Simulation summary

Within DFT-r2SCAN, W$_2$NbTaO$_8$ (Cmm2, #35) is found to have a volumetric mass density of 9.227 g cm⁻³, an average distance from each atom to its closest neighbor of 1.997 angstrom, a cell length a of 6.970 angstrom, a lattice parameter b of 6.983 angstrom, a unit-cell parameter c of 5.691 angstrom and an avg. distance from Nb to its 6 NNs of 2.088 angstrom.

Al$_3$InAs$_2$Sb$_2$ (Pm, #6) was studied in PET-OMAD-S (machine-learned potential), where its Voigt–Reuss–Hill shear modulus equals 27.11 GPa, its aggregate Young's modulus Y (VRH) equals 69.93 GPa and its largest normal-mode wavenumber at the simulation cell's Brillouin-zone center equals 344.8 cm-1.